Calculated properties

C10H12CdN2O8S2 [P21/c, monoclinic] was studied in HSE06, where its calculated band-gap energy equals 5.28 eV.
Ba3Zn2(BO3)3F [Pnma, orthorhombic] was studied in HSE06, where its calculated band-gap energy equals 5.42 eV.
Within r2SCAN, the Ag-Zn-Al compound AgZn6Al [P4/mmm, tetragonal] is found to have a calculated band-gap energy of 0.00 eV.
Within r2SCAN, the potassium uranium technetium oxide K2UTcO6 [Fm-3m, cubic] is found to have a calculated band-gap energy of 0.62 eV.
Within r2SCAN, FrSbBrF3 [P-1] is found to have a calculated band-gap energy of 4.28 eV.
Cs3TiF6 [Immm] was studied in HSE06, where its calculated band-gap energy equals 3.19 eV.
Within HSE06, Cs3Mg2Br7 [I4/mmm] is found to have a calculated band-gap energy of 4.48 eV.
Within HSE06, the potassium scandium neptunium sulfide K3Sc2NpS6 [C2/m, monoclinic] is found to have a calculated band-gap energy of 1.84 eV.
ZrZn8 [I4/mmm] was studied in r2SCAN, where its calculated band-gap energy equals 0.00 eV.
Within HSE06, YPd2F11 [I4/mcm] is found to have a calculated band-gap energy of 3.37 eV.
Within HSE06, Ti(HAsO4)2·H2O [P21/c, monoclinic] is found to have a calculated band-gap energy of 4.98 eV.
Within HSE06, C12H12F12 [P-1] is found to have a calculated band-gap energy of 8.08 eV.